First-principles data

compound & space group & theory & calculated largest energy gap near the Fermi level [eV] & calculated energy gap between occupied and unoccupied states [eV] \\
\hline
indium gallium aluminum arsenide (InGaAl3As5) & R3m, rhombohedral & r²SCAN & 0.946 & 0.946 \\